* ScCrP (P-62m): r2SCAN principal EFG component V_zz at the Sc site 1.35 ×10²¹ V/m², Sc quadrupolar asymmetry parameter η_Q 0.27, size of the Sc NMR quadrupolar coupling C_Q 7.16 MHz, highest Sc NQR frequency 1.52 MHz, principal EFG component V_zz at the Cr site 2.03 ×10²¹ V/m², Cr quadrupolar asymmetry parameter η_Q 0.62